{"formula": "3C-SiC", "case": "Si-on-C antisite, 3C polytype, charge +1, spin 1/2, about Cs symmetry, nucleus: Si with 3 C at 1.86 to 1.88 Å and 1 Si at 2.16 Å, 2.16 Å from the atom with the most spin, mean of 2 alike", "xc": "DD-PBE0 on HSE06 geometries", "remark": "the isotropic part lacks core polarization", "isotropic HFCC of ²⁹Si [MHz]": 6.72, "b(²⁹Si) (A∥ = a + 2b) [MHz]": -2.82}